Within r2SCAN meta-GGA, Sn3SiGe4 (R3) (+2% biaxial strain in the (0001) plane, other dimensions held) is found to have an average nearest-neighbor distance ⟨d_NN⟩ of 2.566 Å, a minimum first-shell coordination distance d_min of Si of 2.389 Å and a d_max from Si to its first coordination shell of 2.609 Å.
Within DFT-LDA, a sheet of tin disulfide (+3% biaxial strain in its plane) is found to have an average nearest-neighbor distance ⟨d_NN⟩ of 2.578 Å, an out-of-plane distance between the outermost atoms of 2.854 Å, a minimum first-shell coordination distance d_min of Sn of 2.578 Å and a d_max from Sn to its first coordination shell of 2.578 Å.
tetragonal NbTaRb2O6 (P4/mmm, #123) (on the lattice of K2TaNbO6) was studied in DFT (PBEsol), where its average nearest-neighbor distance ⟨d_NN⟩ equals 2.157 Å and its Rb-site bond length averaged over the 12 nearest neighbours equals 2.820 Å.
Within DFT (PBE), cubic perovskite NbSrO3 (-1.5% uniaxial strain along [110], other dimensions held) is found to have an average nearest-neighbor distance ⟨d_NN⟩ of 2.182 Å, a minimum first-shell coordination distance d_min of O of 2.016 Å and a d_max from O to its first coordination shell of 2.031 Å.
Within DFT (PBEsol), a sheet of vanadium disulfide (on the lattice of SnS2) is found to have an average nearest-neighbor distance ⟨d_NN⟩ of 2.433 Å, an out-of-plane distance between the outermost atoms of 2.444 Å and a V-site bond length averaged over the 6 nearest neighbours of 2.433 Å.
AgCuAl2 (P4mm) (on the lattice of AgCuIn2) was studied in rev-vdW-DF2, where its average nearest-neighbor distance ⟨d_NN⟩ equals 2.784 Å and its Al-site bond length averaged over the 13 nearest neighbours equals 3.199 Å.
SnSSe (P-3m1) (on the lattice of ZrSSe) was studied in PBE+D3(BJ), where its average nearest-neighbor distance ⟨d_NN⟩ equals 2.635 Å and its Sn-site bond length averaged over the 6 nearest neighbours equals 2.635 Å.
Within DFT (PBE), WMoN2 (P-6m2) (on the lattice of TaMoN2) is found to have an average nearest-neighbor distance ⟨d_NN⟩ of 2.187 Å and a W-site bond length averaged over the 6 nearest neighbours of 2.198 Å.
Within r2SCAN meta-GGA, WMo2 (C2/m) (+1.8% shear strain between [010] and [001]) is found to have an average nearest-neighbor distance ⟨d_NN⟩ of 2.718 Å, a minimum first-shell coordination distance d_min of W of 2.717 Å and a d_max from W to its first coordination shell of 2.750 Å.
NbTi3C4 (Pmmm) (+2.4% biaxial strain in the (001) plane, other dimensions held) was studied in DFT (PBEsol), where its average nearest-neighbor distance ⟨d_NN⟩ equals 2.189 Å, its minimum first-shell coordination distance d_min of Ti equals 2.181 Å and its d_max from Ti to its first coordination shell equals 2.220 Å.
monoclinic In4N3Cl3 (Cm, #8) (+1% biaxial strain in the (001) plane, other dimensions held) was studied in DFT (PBEsol), where its average nearest-neighbor distance ⟨d_NN⟩ equals 2.224 Å, its minimum first-shell coordination distance d_min of Cl equals 2.432 Å and its d_max from Cl to its first coordination shell equals 2.820 Å.
Within DFT-LDA, cubic tungsten(VI) oxide (+1.6% uniaxial strain along [001], other dimensions held) is found to have an average nearest-neighbor distance ⟨d_NN⟩ of 1.901 Å, a minimum first-shell coordination distance d_min of W of 1.893 Å and a d_max from W to its first coordination shell of 1.923 Å.
Within DFT (PBE), a sheet of V2PdS4Se2 is found to have an average nearest-neighbor distance ⟨d_NN⟩ of 2.396 Å, an out-of-plane distance between the outermost atoms of 3.527 Å, a unit-cell edge length a of 3.115 Å, a lattice constant b of 18.21 Å and a V-site bond length averaged over the 7 nearest neighbours of 2.460 Å.
A sheet of Al2InGaTeSe3 (+1% biaxial strain in its plane) was studied in DFT-LDA, where its average nearest-neighbor distance ⟨d_NN⟩ equals 2.480 Å, its out-of-plane distance between the outermost atoms equals 5.071 Å, its minimum first-shell coordination distance d_min of Ga equals 2.489 Å and its d_max from Ga to its first coordination shell equals 2.644 Å.
Within DFT (PBE), tetragonal Cd2PbF6 (I4/mmm, #139) (+3% biaxial strain in the (001) plane, other dimensions held) is found to have an average nearest-neighbor distance ⟨d_NN⟩ of 2.464 Å, a minimum first-shell coordination distance d_min of Pb of 2.578 Å and a d_max from Pb to its first coordination shell of 2.578 Å.
A sheet of lead selenide (-1.2% biaxial strain in its plane) was studied in DFT (PBE), where its average nearest-neighbor distance ⟨d_NN⟩ equals 2.833 Å, its out-of-plane distance between the outermost atoms equals 2.884 Å, its minimum first-shell coordination distance d_min of Se equals 2.833 Å and its d_max from Se to its first coordination shell equals 3.076 Å.
Within DFT (PBE), orthorhombic VNBr (Cmmm, #65) (on the lattice of TaNBr) is found to have an average nearest-neighbor distance ⟨d_NN⟩ of 2.208 Å and a mean distance between the V site and its first-shell neighbors of 2.070 Å.
Within DFT-LDA, cubic YAg2 (Fd-3m, #227) (on the lattice of Li2Y) is found to have an average nearest-neighbor distance ⟨d_NN⟩ of 3.011 Å and an Ag-site bond length averaged over the 6 nearest neighbours of 2.847 Å.
orthorhombic barium stannate (Imma, #74) (on the lattice of BaPbO3) was studied in DFT (PBE), where its average nearest-neighbor distance ⟨d_NN⟩ equals 2.329 Å and its Sn-site bond length averaged over the 6 nearest neighbours equals 2.185 Å.
rock-salt CsCl (Fm-3m) (+2% biaxial strain in the (001) plane, other dimensions held) was studied in DFT (PBEsol), where its average nearest-neighbor distance ⟨d_NN⟩ equals 3.450 Å, its minimum first-shell coordination distance d_min of Cs equals 3.450 Å and its d_max from Cs to its first coordination shell equals 3.519 Å.
Within DFT (PBEsol), a sheet of AlSb (-0.75% uniaxial strain in its plane, at right angles to a shortest lattice vector) is found to have an average nearest-neighbor distance ⟨d_NN⟩ of 2.789 Å, an out-of-plane distance between the outermost atoms of 5.922 Å, a minimum first-shell coordination distance d_min of Al of 2.767 Å, a d_max from Al to its first coordination shell of 2.813 Å and an in-plane lateral strain of 1.242 %.
Within DFT-LDA, a sheet of HfSSe is found to have an average nearest-neighbor distance ⟨d_NN⟩ of 2.551 Å, an out-of-plane distance between the outermost atoms of 2.996 Å, a unit-cell edge length a of 3.619 Å and a Hf-site bond length averaged over the 6 nearest neighbours of 2.573 Å.
Within DFT (PBEsol), cubic PTO (Pm-3m, #221) (on the lattice of PbZrO3) is found to have an average nearest-neighbor distance ⟨d_NN⟩ of 2.243 Å and a Ti-site bond length averaged over the 6 nearest neighbours of 2.072 Å.
A sheet of CdZnCl4 (+3.6% biaxial strain in its plane) was studied in DFT (PBE), where its average nearest-neighbor distance ⟨d_NN⟩ equals 2.557 Å, its out-of-plane distance between the outermost atoms equals 2.706 Å, its minimum first-shell coordination distance d_min of Cl equals 2.506 Å and its d_max from Cl to its first coordination shell equals 2.705 Å.